{"compound": "NiPt", "space_group": "P3m1", "system": "(11-20) surface, 6.7 Å film", "method": "PET-OMat-S (machine-learned potential)", "surface energy σ [J/m2]": 2.2}
{"compound": "Mg-Bi compound Mg5Bi", "system": "(10-10) thin film, approximately 8 Å in thickness, {11-20}-oriented with respect to the parent hexagonal axes", "method": "MGGAC", "work function Φ [eV]": 3.4}
{"compound": "Ag-Cu compound Ag4Cu", "system": "(0001) thin film, approximately 11 Å thick, {111} in cubic notation, with gold replacing the outermost silver", "method": "HSE06 hybrid DFT", "remark": "doubtful", "work function Φ [eV]": 5.0}
{"compound": "K2CdGeSe4", "space_group": "I-42m", "system": "(001) surface, 6.8 Å film", "method": "r2SCAN meta-GGA", "surface energy σ [J/m2]": 0.7}
{"compound": "Pt2SeSO8", "space_group": "No. 38", "method": "PBE0-1/3", "mixing energy relative to PtSeO4 and PtSO4 in the Cmcm structure [meV per atom]": 1.815}
{"compound": "Pd2GeO6", "space_group": "C2/m", "method": "HSE06+D3(BJ)", "me* [mₑ]": 0.98}
{"compound": "GaAl5P5As", "space_group": "No. 156", "system": "aluminum-site zinc (site 4 of 5), 1 of 20 replaced", "method": "DFT-LDA", "remark": "doubtful", "net μ_spin per cell [μB]": 0.333, "maximum local spin moment [μB]": 0.046}
{"compound": "ScAu", "system": "(110) film, about 14 Å thick, with Ti for the outermost Sc", "method": "HSE06 hybrid DFT", "density of states N(E) averaged over approximately EF ± 0.2 eV [states/eV per atom]": 0.457, "spin polarisation near the Fermi level [%]": 7.17, "maximum local spin moment [μB]": 1.672}
{"compound": "ordered Hf0.75Ti0.25Ir3", "space_group": "No. 123", "system": "neutral iridium vacancy (site 4 of 5), relative to the pure elements, supercell of 32 atoms", "method": "r2SCAN meta-GGA", "defect formation energy [eV]": 2.8}
{"compound": "Y-Pt-Ga compound YPt9Ga2", "space_group": "No. 123", "system": "neutral gallium vacancy, relative to the pure elements, supercell of 24 atoms", "method": "GGA-PBEsol", "defect formation energy [eV]": 2.9}
{"compound": "InSbO3", "system": "2D form", "method": "HSE06 hybrid DFT", "conduction band minimum below the vacuum level [eV]": 1.9}
{"compound": "Pb2SnSSe2 (11-20) surface", "space_group": "No. 164", "system": "4.2 Å thin film", "method": "HSE06 hybrid DFT", "ionization energy [eV]": 5.0}
{"compound": "Co-Ni-Cu compound Co2Ni2Cu", "space_group": "No. 164", "system": "(10-10) facet, 8.5 Å thin film", "method": "GGA-PBEsol", "mean nearest-neighbour (NN) spacing [Å]": 2.376, "slab thickness d between the centres of the outermost atoms [Å]": 7.544, "shortest interatomic contact [Å]": 2.295}
{"compound": "Rb2PdF3Cl", "space_group": "Amm2", "system": "neutral Pd interstitial, 28-atom cell", "method": "DD-r2SCANH", "computed E_LUMO − E_HOMO [eV]": 3.979}
{"compound": "Mn3Cu4Ge2", "system": "(10-10) film, about 12 Å thick (on the ordered crystal's own axes)", "method": "GGA-PBEsol", "work function Φ [eV]": 4.4}
{"compound": "wurtzstannite copper zinc tin sulfide", "system": "sulfur-site chlorine (site 3 of 3), 1 of 16 replaced", "method": "DFT-LDA", "net μ_spin per cell [μB]": 0.950, "maximum local spin moment [μB]": 0.262}
{"compound": "Mg-Mn-Pt compound Mg5MnPt6", "space_group": "No. 71", "system": "(001) facet, 6.2 Å thin film", "method": "r2SCAN meta-GGA", "spin polarisation near the Fermi level [%]": 7.07, "maximum local spin moment [μB]": 4.072}
{"compound": "CrMnAl2", "space_group": "P4mm", "system": "(110) surface, 6.1 Å film", "method": "optB86b-vdW", "remark": "doubtful: it includes the strain energy of another functional's geometry", "surface energy σ [J/m2]": 2.0}
{"compound": "Ag-Cu-Au-Sn compound AgCuAu2Sn2", "space_group": "No. 67", "system": "(110) facet, 8.0 Å thin film", "method": "vdW-DF-C09", "remark": "doubtful: it includes the strain energy of another functional's geometry", "surface energy σ [J/m2]": 1.1}
{"compound": "Sr-Pd-In compound SrPd4In", "space_group": "No. 216", "system": "palladium-site copper, 1 of 16 replaced", "method": "HSE06 hybrid DFT", "density of states N(E) averaged over approximately EF ± 0.4 eV [states/eV per atom]": 0.264}
{"compound": "Ba-Cu-Pt compound Ba4CuPt7", "space_group": "No. 10", "system": "far configuration", "method": "GGA-PBEsol", "density of states N(E) averaged over approximately EF ± 0.4 eV [states/eV per atom]": 0.455, "pair interaction energy (negative = attractive) [eV]": -0.024}
{"compound": "Fe-Pt-Ni compound FePt2Ni", "space_group": "No. 119", "system": "(100) facet, 3.7 Å thin film", "method": "AM05", "density of states N(E) averaged over approximately EF ± 0.2 eV [states/eV per atom]": 1.105, "maximum local spin moment [μB]": 3.242}
{"compound": "SnPS3", "system": "tin-site thallium in a sheet, 25% Tl substitution", "method": "GGA-PBEsol", "distance between the outermost atomic planes [Å]": 3.653, "mean dopant-site bond length (CN = 6) [Å]": 3.180, "per-atom area change ΔA/A0 [%]": 0.138}
{"compound": "gallium aluminum nitride GaAl5N6", "space_group": "No. 156", "system": "neutral nitrogen vacancy (site 6 of 6), supercell of 48 atoms", "method": "r2SCAN meta-GGA", "remark": "doubtful", "net μ_spin per cell [μB]": 0.185, "maximum local spin moment [μB]": 0.011}
{"compound": "filled skutterudite BaFe4Sb12", "system": "neutral antimony-on-iron antisite, relative to the pure elements, supercell of 34 atoms", "method": "SevenNet-0 (machine-learned potential)", "defect formation energy [eV]": 1.3}
{"compound": "ZrAuCu", "space_group": "I4mm", "method": "mBEEF", "remark": "doubtful: it includes the strain energy of another functional's geometry", "formation enthalpy [eV atom⁻¹]": -0.5}
{"compound": "MnFe2Ni3", "space_group": "Amm2", "system": "(110) surface, 3.7 Å film", "method": "PET-OMat-S (machine-learned potential)", "surface energy σ [J/m2]": 2.3}
{"compound": "Sr-Ca-Al-Sn compound Sr3Ca2Al5Sn", "space_group": "No. 187", "method": "r2SCAN meta-GGA", "density of states N(E) averaged over approximately EF ± 0.4 eV [states/eV per atom]": 0.397}
{"compound": "Sr2RuCuO6", "space_group": "I4/m", "system": "(100) surface, 7.9 Å film", "method": "r2SCAN meta-GGA", "computed band gap [eV]": 0.0}
{"compound": "Ca-Hg compound CaHg", "system": "(110) thin film, approximately 10 Å thick, with Cd on the outermost Hg sites", "method": "DFT-LDA", "work function Φ [eV]": 3.4}
{"compound": "Nb-Ir-Ni-Zn compound NbIrNiZn", "space_group": "No. 119", "system": "nickel-site aluminum, 1 of 8 replaced", "method": "r2SCAN meta-GGA", "lattice parameter along the a axis [Å]": 3.920, "c [Å]": 7.314, "mean dopant-site bond length (CN = 12) [Å]": 2.739, "ΔV/V (per-atom volumes) [%]": 0.983}
{"compound": "Cd3Hg2S2Te3 (11-20) surface", "space_group": "No. 160", "system": "4.4 Å thin film", "method": "mBEEF", "remark": "doubtful: it includes the strain energy of another functional's geometry", "surface energy σ [J/m2]": 0.1}